{"formula": "IGZO (InGaZnO4)", "sg": "#10", "case": "Li on the Zn site complexed with N on the O site, Ga and Zn ordered in rows, charge +3, C1 symmetry, atom: the defect's N, with 2 O and 1 Li as neighbours", "xc": "r²SCAN", "remark": "further local modes may be missing", "highest local vibrational mode (LVM) frequency with only this atom allowed to move [cm⁻¹]": 887, "Einstein wavenumber along the intermediate principal axis (all other atoms fixed) [cm⁻¹]": 687, "lowest principal Einstein frequency of the atom with the rest of the lattice held fixed [cm⁻¹]": 315}
{"formula": "reaction SiH2(OH)-Si(OH)3 + F⁻ (Si-Si cleavage, aqueous, Si cluster model)", "case": "microsolvated by 3 extra waters, 1 mol/L etchant, associative route", "xc": "ωB97M-V/C-PCM//B3LYP-D4", "remark": "this method missed its lab check; the change with temperature is unreliable", "decadic logarithm of the Eyring–Polanyi rate per bond in s⁻¹ at 80 °C with etchant at 1 mol dm⁻³": 2.9}
{"formula": "β-Si3N4(0001) with a mixed termination of 6.0 NH2 nm⁻² and 6.0 NH nm⁻²", "case": "etch step (*N)2(*NH)SiF + HF(g) + H2O(g) → (*N)2SiF2···*NH2 + H2O(g) (HF adding across the Si-N back bond (to *NH), with H2O as the proton's relay; biaxially strained by +4%), in-plane cell area of 1.62 nm²", "xc": "rev-vdW-DF2//r2SCAN+rVV10", "remark": "r2SCAN+rVV10 missed its lab check on barriers; the saddle covers only part of the step", "ΔE‡ relative to the adsorbed reactants [eV]": 1.11, "TS energy relative to isolated reactants [eV]": -0.05, "backward activation energy E_a,b (adsorbed products as reference) [eV]": 0.50, "ΔE_overall (maximum of later-state minus earlier-state energy, incl. desorption) [eV]": 1.18}
{"formula": "hydroxylated wurtzite ZnO(0001), with 5.6 bridging OH per nm²", "case": "reaction O-H* + SiMe3(NMe2) → O-SiMe3* + HNMe2 (SiMe3(NMe2) = (dimethylamino)trimethylsilane), 1.08 nm² cell", "xc": "optB88-vdW//r2SCAN+rVV10", "remark": "r2SCAN+rVV10 missed its lab check on barriers; a lower path may exist; includes a rearrangement of the surface; the polar slab has an unscreened field", "transition-state energy relative to the adsorbed state [eV]": 0.92}
{"formula": "AlMe2Cl adsorbed on hydroxylated hexagonal La2O3(0001), with 10.0 OH per nm²", "case": "coverage 0.83 × 10¹⁴ cm⁻², molecular state", "xc": "RPA+rSE@PBEsol//r2SCAN+rVV10", "remark": "not checked against measurements; one of several forms of this termination; counts from the monomer, though the vapour can be largely dimers; the surface is metastable, as it has a lower form", "E_ad (negative values indicate attraction to the surface) [eV]": -2.65}
{"formula": "alpha-alumina", "sg": "#167", "case": "Ni interstitial, lowest-energy configuration for each charge state", "xc": "r²SCAN", "remark": "the supercell may bias an open shell's anisotropy; not checked against measurements", "change in formation energy per unit tensile biaxial strain in the (001) plane for charge state +2 with the Fermi level at the valence band maximum [meV/%]": 19, "slope of defect formation energy vs. tensile strain, uniaxial stress along [100], charge +2, Fermi level at the valence band edge [meV/%]": 7}
{"formula": "Si(100)-2×1 with the dangling bond of every dimer atom saturated by one F", "case": "etch step (*Si)2(*SiF)SiF + HF(g) → (*Si)(*SiF)SiF2 + *SiH (HF breaking the Si-Si back bond; doped with P; P in place of a subsurface Si, two bonds from the site), in-plane cell area of 1.18 nm²", "xc": "HSE06-D3(BJ)//r2SCAN+rVV10", "remark": "a state is metallic, and so sensitive to the k-mesh; for very heavy doping, and the dopant's effect is uncertain by about 0.1 eV; its electronic state is in doubt; its k-points omit Γ, so the gap may be too wide", "calculated HOMO–LUMO gap of the thin slab with the reaction products adsorbed, including surface states [eV]": 0.00}
{"formula": "hafnium oxide (HfO2)", "sg": "#29", "case": "Ba on the Hf site", "xc": "HSE", "300 K emission peak width (FWHM) for capture of a CBM electron by the -1 charge state [eV]": 0.80}
{"formula": "gas-phase dissociation TaCl4(OAc)⁺ → TaCl4 + OAc⁺ (rearranged)", "xc": "ωB97M-V//ωB97X-D3(BJ)", "remark": "not checked against measurements", "ΔE_diss(0 K) [eV]": 1.93}
{"formula": "isolated system of one neutral boron atom and one neutral krypton atom", "case": "head-on approach along the lowest potential curve found, at the stated c.m. energy", "xc": "scalar-relativistic CCSD(T)", "remark": "not checked against measurements", "internuclear separation at closest approach for E = 1000 eV [angstrom]": 0.3648, "internuclear separation at closest approach for E = 3000 eV [angstrom]": 0.2177}
{"formula": "*CH3N(CH2)CH2 → *CH3N(CH)CH2 + *H on RuAl(100) (Al-terminated)", "xc": "rev-vdW-DF2", "remark": "this method missed its lab check", "E_a from the adsorbed reactant [eV]": 1.22}
{"formula": "HfBr4 adsorbed on amorphous SiO2 (OSiMe3: 2.1 nm⁻², OH: 2.1 nm⁻²)", "case": "coverage 0.69 × 10¹⁴ cm⁻², molecular state", "xc": "r2SCAN+rVV10", "remark": "distant slab atoms move, so it may depend on the cell's size; one small patch, and a learned potential made the glass; the surface is metastable, as it has a lower form", "shortest Hf-O bond length between adsorbate and surface [angstrom]": 2.29, "largest Δr(Br–Hf) upon adsorption [angstrom]": 0.123}
{"formula": "bimolecular gas-phase exchange WF6 + BH3 → WHF5 + BH2F", "xc": "ωB97X-D3(BJ)", "reaction entropy change ΔS at 298 K and a pressure of 1 bar [J/(mol K)]": 51.1, "zero-point energy correction to the reaction enthalpy [kJ mol⁻¹]": 3.9}
{"formula": "gas-phase reaction [SnEt2]2 → 2 SnEt2", "xc": "a collision-limit estimate on ωB97M(2)//PBE0-D3(BJ)", "remark": "not checked against measurements", "upper-bound log10 k(p→∞) at 200 °C, with k in s⁻¹": 4.4, "upper-bound log10 k(p→∞) at 300 °C, with k in s⁻¹": 6.9, "upper-bound log10 k(p→∞) at 400 °C, with k in s⁻¹": 8.7}
{"formula": "NH2/H-terminated AlN(10-10), with one NH2 per surface Al and one H per surface N", "case": "reaction N-H* + HfCl4 → N-HfCl3* + HCl (first ligand exchange), surface supercell of 0.93 nm²", "xc": "rev-vdW-DF2//r2SCAN+rVV10", "remark": "r2SCAN+rVV10 missed its lab check on barriers; other bonds change too", "forward reaction barrier from the adsorbed state [eV]": 0.75, "E_TS relative to separated reactants [eV]": -1.12, "barrier for the back reaction out of an intermediate [eV]": 0.53, "ΔE‡_overall, largest rise from any state to a subsequent one, desorption step included [eV]": 1.59}
{"formula": "clean Cu(100)", "case": "inhibitor layer of (dimethylamino)trimethylsilane (bound by SiMe3(NMe2) → SiC5H14N* + ½ H2), supercell area of 1.01 nm²", "xc": "RPBE//r2SCAN+rVV10", "remark": "r2SCAN+rVV10 missed its lab check on layers' densities and losses; the full layer is unfavourable at 200 °C and 100 Pa", "saturation density of molecules, until sites are exhausted or further molecules bind over 0.5 eV more weakly than the first [molecules per nm²]": 2.0}